When AgCuMgSnTe4 (I-4) (+1% uniaxial strain along [001]) is calculated with LDA, the calculated bandgap energy is 0.0 eV. When NiAs-type aluminium arsenide (+2% [0001] uniaxial strain) is calculated with r²SCAN, the lowest optical phonon frequency at Γ (imaginary shown as negative) is 156.0 cm^-1. When TiIrZnAl (No. 216) is calculated with r2SCAN+D3(BJ)-ATM, the V/N is 14 Å³/atom. When ZnInGa (No. 129) is calculated with PET-OMAD-S (machine-learned potential), the bulk modulus B is 53 GPa. When Sc2C (P-3m1) (+1% biaxial strain in the (0001) plane) is calculated with PET-OMat-S (machine-learned potential), the elastic strain energy is 2.469 meV atom⁻¹ and the average in-plane stress (tensile positive) is 2.171 GPa. When CsRbV2N4 (No. 216) is calculated with HSE12s, the calculated bandgap energy is 1.4 eV. When LaCuSe2 (No. 166) is calculated with rev-vdW-DF2, the enthalpy of formation is -1.1 eV atom⁻¹. When MgLu2TiO6 (R-3) is calculated with PBEsol, the lowest optical phonon frequency at Γ (imaginary shown as negative) is 107.1 cm^-1, the ε∞ (isotropic average) is 4.854, the long-wavelength index of refraction (isotropic average) is 2.203 and the birefringence (ne − no) is 0.063.